Calculated properties

Q: What does HSE06 + transition-state theory with a kT/h prefactor give for a threefold-coordinated In atom (two As neighbors, one O neighbor, one dangling bond) near the HfO2/In-terminated InAs(001) interface (0.3 Å into the InAs from interface 1, the upper cation-terminated (001) face of InAs against HfO2, total charge 0, reaction: among the atoms of In• + HF, a step that breaks As-In and F-H and forms As-H) (remark: one path at one site in one model; a more direct path may be much lower; not checked against measurements)?
A: The log10(k_reverse [s⁻¹]) at 125 °C, incl. ZPE is 3.2 and the log10(k_reverse [s⁻¹]) at 400 °C, incl. ZPE is 7.4.

Q: What does r2SCAN give for an O atom (bonded to 2 Ga and 1 Zn; 3.48 Å from the defect) at interstitial H (charge -1; as a hydroxyl; nearest metals Zn at 2.4 Å, Zn at 2.5 Å, Ga at 2.6 Å, Ga at 2.7 Å and Zn at 2.7 Å) in amorphous Ga-Zn oxide (Ga:Zn = 1:1) (remark: not checked against measurements; a learned potential made the glass; metals trap two of the electrons; includes a lasting rearrangement of the glass; without the cell's charged background, about 0.2 eV higher per unit of positive charge; with the core hole its sign may differ)?
A: The initial-state contribution to the O 1s binding energy shift from the average over O atoms in the defect-free film is 0.00 eV and the initial-state ΔBE(O 1s) vs. the same atom without the defect is -0.03 eV.

Task: estimate the r2SCAN+rVV10//rev-vdW-DF2 result for Ni(dmap)2 adsorbed on Ni/Si-terminated NiSi(111) precovered with 5.2 Cl per nm² (1.54 nm² cell, dmap: 1-dimethylamino-2-propoxide) (remark: the same calculation in rev-vdW-DF2 missed its lab check on clean surfaces; the layer rearranges into a higher form than its reference, and a lower one may exist; an adsorbed state may be short-lived; the search may have missed a lower arrangement of the layer).
Answer: change in adsorption energy relative to the clean surface (positive = weaker binding) 2.15 eV

Task: estimate the r2SCAN with HSE06 band edges result for Pt in an interstitial position (Pt_i) in ordered Ga0.25Al0.75P [P-43m] (ordered alloy) (remark: a lower state may be missing; spin-orbit coupling matters here, and is left out; less sure for a partly filled d or f shell).
Answer: charge-state transition level (+/0) referenced to the VBM 0.57 eV and charge-state transition level (+/0) under the CBM 1.73 eV

Q: What does transition-state theory with Eckart tunneling on r2SCAN-D4//ωB97X-D3(BJ) give for the gas-phase protolysis Rh(C2H4)2(acac) + PH3 → Rh(C2H4)2(PH2) + Hacac (Hacac: acetylacetone (enol), acac: acetylacetonate) (remark: the same calculation in ωB97M-V missed its lab check on rates)?
A: The log10 rate constant (cm3 molecule-1 s-1, 100 °C, high-P limit) is -22.1, the log10 rate constant (cm3 molecule-1 s-1, 200 °C, high-P limit) is -20.2, the log10 rate constant (cm3 molecule-1 s-1, 300 °C, high-P limit) is -18.8 and the log10 rate constant (cm3 molecule-1 s-1, 400 °C, high-P limit) is -17.9.

Q: What does HSE06 give for N_O near the a-HfO2/a-InGaZn4O7 interface (0.7 Å into the amorphous HfO2 from interface 2, at a site bonded to 3 Hf, Fermi level at the VBM of amorphous InGaZn4O7, against N2 molecules and O2 molecules) (remark: one site in one model; includes a wider rearrangement of the stack; not converged with the cell's size; its depth differs with its charge; not checked against measurements)?
A: The formation energy (q = +5) is -6.06 eV and the formation energy (q = +3) is -1.33 eV.

Q: What does optB88-vdW on rev-vdW-DF2 geometries give for an ordered monolayer of the amine C12H27N (R-NH2 → RNH2*, R = dodecyl) on bare rutile TiO2(110) (remark: not checked against measurements; sensitive to the slab's thickness; a small difference, which magnifies errors; at one density or more, not every molecule is bonded to the surface)?
A: The reaction energy ΔE_r per molecule inserted into the monolayer (from 3.49 to 5.23 molecules/nm², negative if downhill) is -2.0 eV.

Task: estimate the rev-vdW-DF2 result for CH3CH2I* on Cl-precovered Rh(111), 6.0 Cl nm⁻² (slab cell with a surface area of 1.01 nm²).
Answer: minimum bond length from adsorbed-species iodine to surface rhodium 2.66 Å, largest C-H bond length inside the adsorbate 1.10 Å, carbon–carbon bond length in the adsorbate 1.51 Å and internal C-I bond length of the adsorbate 2.21 Å

Task: estimate the LAK on r2SCAN geometries result for an O atom (bonded to 2 In and 1 Ga; 3.62 Å from the defect) at interstitial H (charge -1; as a hydroxyl; nearest metals Zn at 2.4 Å, In at 2.7 Å, In at 3.1 Å, Ga at 3.1 Å and Ga at 3.2 Å) in amorphous mixed oxide of indium, gallium and zinc in the atomic proportions 4:1:1 (remark: such values missed their lab check; a learned potential made the glass; it may ionize in a larger cell; metals trap two of the electrons, and in HSE06 such forms are almost never as stable as charge +1; includes a lasting rearrangement of the glass).
Answer: oxygen-17 quadrupolar coupling C_Q 4.12 MHz

Task: estimate the HSE06 result for a Hf-for-Ga substitution (HfGa) in cubic GaP (charge -1, spin 1, about C3v symmetry, nucleus: Ga with 4 P at 2.34 to 2.37 Å, 3.88 Å from the atom with the most spin, mean of 3 alike) (remark: the isotropic part lacks core polarization).
Answer: ⁶⁹Ga A-tensor eigenvalue of least magnitude 110 MHz, gallium-69 hyperfine parameter along the principal axis of second-strongest coupling 110 MHz and ⁶⁹Ga principal hyperfine coupling constant (largest in magnitude) 115 MHz

Q: What does binary-encounter-Bethe (BEB) theory on G0W0 levels//ωB97X-D3(BJ) give for gaseous NiHF (name: fluorohydridonickel) (remark: not checked against measurements)?
A: The maximum total electron-impact ionization cross section is 5.06 Å² and the incident electron energy at maximum ionization cross section is 114 eV.

Q: What does DD-PBE0 on HSE06 geometries give for a defect pair of a C-for-N substitution and a Mg-for-Al substitution (CN–MgAl) in wurtzite AlN [P63mc] (charge -1, spin 1/2, about C3v symmetry, nucleus: Al with 4 N at 1.90 to 1.93 Å, 2.82 Å from the atom with the most spin)?
A: The ²⁷Al quadrupolar coupling constant is 4.03 MHz and the ∫(ρ↑ − ρ↓) dV over the atom's Voronoi cell is 0.005 electrons.

Task: estimate the rev-vdW-DF2 result for solid Fe(C9H12Br)2 (C9H12Br has SMILES CC(C)(C)[c-]1ccc(Br)c1) (molecular solid, space group: P21/c, formula units per primitive cell: 4) (remark: this method missed its lab check on differences between like compounds; this functional's sublimation energies depend on the pseudopotentials).
Answer: sublimation energy at 0 K without ZPE 121.3 kJ/mol, estimated sublimation enthalpy ΔH_sub at 298 K (static ΔE_sub − 2RT) 116.3 kJ/mol, negative of the intermolecular lattice energy 123.4 kJ/mol and ΔE_intra (crystal conformation → relaxed gas-phase conformation) -2.1 kJ/mol

Q: What does harmonic transition-state theory on RPBE//rev-vdW-DF2 give for SiH3Cl* → SiH2Cl* + H* on Co/Si-terminated CoSi(100) with 1.9 (Cp) per nm² already adsorbed (slab cell with a surface area of 1.56 nm²)?
A: The log10 k_b (s⁻¹ per site, unit coverages) at 300 °C is 8.4 and the log10 of the reactive sticking coefficient at 300 °C, neglecting site blocking by the layer is -0.5.

Q: What does r2SCAN give for layered hexagonal Zn0.67Mg0.33O, held flat, with Al substituted on 4.17% of cation sites and 2.08% of cation sites left vacant for charge compensation (zero pressure, one Zn29Mg16Al2O48 SQS) (remark: not checked against measurements)?
A: The total energy difference with respect to the wurtzite phase is 38.1 meV per formula unit.

Task: estimate the rev-vdW-DF2//r2SCAN+rVV10 result for the reaction Hf* + 4 F* + 4 Ga(NMe2)3(g) → Hf vacancy + Hf(NMe2)4(g) + 4 GaF(NMe2)2(g) at a top Hf atom (originally bonded to 6 F) on amorphous HfF4 model (1.39 nm² slab cell) (remark: r2SCAN+rVV10 missed its lab check on which materials etch; one site of one small amorphous model).
Answer: overall reaction energy, normalised to the number of atoms removed 4.02 eV